First-principles data

compound & symmetry & functional & remark & hole mass (harmonic mean over directions) [m_e] \\
\hline
TiSiO4 & C2221 & r²SCAN & doubtful & 1.651 \\